formula; system; functional; remark; result
acidic Si–C hydrolysis (cluster: Si(OH)3-CH3, model for: low-k SiCOH, etchant: aq. H3O⁺); 1 further explicit water, etchant at 1 mol/L, an alternative to the lowest path found, direct path with no adduct; PBE0-D3(BJ)/SMD//B3LYP-D4; "this method missed its lab check; with so few waters the barrier may be far off"; Δ‡G at 25 °C (greatest increase from the reactants or any preceding local minimum) 165.4 kJ mol⁻¹
amorphous GaZnO_x (Ga/Zn = 1/5); O atom (bonded to 2 Ga and 1 Zn at 1.86 to 1.92 Å), undefected host, quenched structure no. 7; r²SCAN with semicore states; "such values missed their lab check; a learned potential made the glass"; C_Q(¹⁷O) 6.17 MHz